| Crystal | System | Theory | Remark | Result |
|---|---|---|---|---|
| B1 magnesium oxide | fluorine at the oxygen position, charge +1, atom: O with 6 Mg at 2.08 to 2.14 Å, 2.9 Å from the defect | HSE06 ΔSCF on r2SCAN geometries | such values missed their lab check | O 1s core-level shift (CLS) referenced to the ideal bulk crystal 0.48 eV |
| amorphous SiO₂ capped with amorphous HfO₂ | O atom (bonded to 1 Si at 1.61 Å and 1 Hf at 1.94 Å with an angle of 135°; 2.8 Å from the defect's centre; 0.4 Å into the amorphous SiO2 from the interface) at an O vacancy (charge 0; 0.3 Å into the amorphous HfO2 from the interface) in a stack | PBEsol ΔSCF on HSE06 geometries | atoms' shifts narrowly missed their lab check; one small model of the interface; includes this model's interface dipole | ΔE_B(O 1s) referenced to the average line position inside the a-HfO₂ layer without the defect 0.05 eV; initial-state O 1s CLS vs. the mean line of the defect-free a-HfO₂ interior -0.58 eV; screening contribution to the O 1s binding-energy shift with respect to the average inside the a-HfO₂ without the defect 0.63 eV |